{"compound": "diamond cubic Si", "space_group": "Fd-3m", "system": "Se on Si's site next to a vacancy of Si, charge -1, spin 1/2, about Cs symmetry, nucleus: Se with 3 Si at 2.43 Å, part of the defect, 3.61 Å from the atom with the most spin", "method": "DD-PBE0 on HSE06 geometries", "remark": "sensitive to the k-mesh; rough, as it's sensitive to the k-mesh; the isotropic part lacks core polarization", "A_iso(⁷⁷Se) [MHz]": -16.5, "b(⁷⁷Se) in A∥ = a + 2b [MHz]": -0.77}
{"compound": "one Br atom replacing one Al atom 4.7 Å under the Al-terminated (001) face of theta-phase CuAl2", "method": "rev-vdW-DF2", "remark": "this method missed its lab check on pure metals", "ΔE for host + HBr(g) → host with Br replacing one Al + ½ H2(g) + Al(s) [eV]": 1.80}